Simulation summary

We ran RPBE on rescaled r²SCAN geometries on an isolated 2.85 nm thick (001) slab of TaP in I4₁md (20-atomic-layer slab, asymmetrically terminated, topmost layer Ta, 300 K, J ∥ lower-σ in-plane <100> axis) (remark: not checked against measurements; functionals differ widely on its moments) and found that its G_ball/W is 8.67 G₀/nm, its conductance per unit cross-section in the ballistic limit is 0.234 ×10¹⁵ S/m², its ballistic G/A as a fraction of the bulk value is 4.64, its conductivity relative to bulk at the same constant relaxation time is 3.26 and its majority-spin ballistic conductance fraction G_maj/(G_maj + G_min) is 53 %.

We ran r2SCAN on an isolated 1.07 nm thick (100) slab of Cu in Fm3̄m (6 layers of atoms, upper face decorated with ordered chlorine adatoms (7.8 nm⁻²), J ∥ [001], T = 300 K) (remark: not checked against measurements) and found that its ballistic conductance per unit width at E − EF = -0.2 eV is 10.6 G₀/nm, its ballistic conductance per unit width at E − EF = -0.1 eV is 9.57 G₀/nm, its ballistic conductance per unit width at E − EF = +0.1 eV is 9.85 G₀/nm and its ballistic conductance per unit width at E − EF = +0.2 eV is 11.8 G₀/nm.

When a free-standing 1.3 nm thick (110) film of Al3Sc in Pm-3m (9 atomic layers, both faces Al-terminated, with 4.2 N atoms/nm² adsorbed in an ordered layer on the top face, 300 K, current along [001]) is calculated with r2SCAN (remark: not checked against measurements), the ballistic conductance per unit width at E − EF = -0.2 eV is 8.65 G₀/nm, the ballistic conductance per unit width at E − EF = -0.1 eV is 8.31 G₀/nm, the ballistic conductance per unit width at E − EF = +0.1 eV is 7.10 G₀/nm and the ballistic conductance per unit width at E − EF = +0.2 eV is 7.12 G₀/nm.

We ran r2SCAN on a free-standing 0.86 nm thick (010) film of PdSi in Pnma (5 atomic layers, 300 K, current along [100]) (remark: not checked against measurements) and found that its G_ball/W is 5.58 G₀/nm, its conductance per unit cross-section in the ballistic limit is 0.501 ×10¹⁵ S/m², its ballistic G/A as a fraction of the bulk value is 0.828 and its conductivity relative to bulk at the same constant relaxation time is 0.407.

We ran r2SCAN on an isolated 1.26 nm thick (100) slab of Cu₃Al in Pmmn (6-layer slab (a shorter than b), T = 300 K, transport along [010]) (remark: not checked against measurements) and found that its ballistic conductance per unit width at E − EF = -0.2 eV is 14.5 G₀/nm, its ballistic conductance per unit width at E − EF = -0.1 eV is 14.3 G₀/nm, its ballistic conductance per unit width at E − EF = +0.1 eV is 14.1 G₀/nm and its ballistic conductance per unit width at E − EF = +0.2 eV is 14.9 G₀/nm.

We ran RPBE on rescaled r²SCAN geometries on an isolated 0.66 nm thick (112) slab of NbP in I4₁md (thickness: 6 atomic layers, non-equivalent faces, top termination: Nb, top-side adsorbate: H (ordered, 3.4 atoms/nm²), T = 300 K, J ∥ [111̄]) (remark: not checked against measurements) and found that its G_ball/W is 1.97 G₀/nm, its conductance per unit cross-section in the ballistic limit is 0.231 ×10¹⁵ S/m², its ballistic G/A as a fraction of the bulk value is 6.28 and its conductivity relative to bulk at the same constant relaxation time is 3.70.

When an isolated 0.46 nm thick (111) slab of Mo in Im3̄m (5-atomic-layer film with current flowing along [101̄] at 300 K) is calculated with RPBE on rescaled r²SCAN geometries (remark: not checked against measurements; very sensitive to the Fermi level), the G_ball/W is 1.47 G₀/nm, the conductance per unit cross-section in the ballistic limit is 0.249 ×10¹⁵ S/m² and the ballistic G/A as a fraction of the bulk value is 0.213.

We ran r2SCAN on an isolated 1.74 nm thick (110) slab of TaC in Fm3̄m (11-atomic-layer film with current flowing along [11̄0] at 300 K) (remark: not checked against measurements) and found that its G_ball/W is 15.2 G₀/nm, its conductance per unit cross-section in the ballistic limit is 0.679 ×10¹⁵ S/m², its ballistic G/A as a fraction of the bulk value is 0.633 and its conductivity relative to bulk at the same constant relaxation time is 0.372.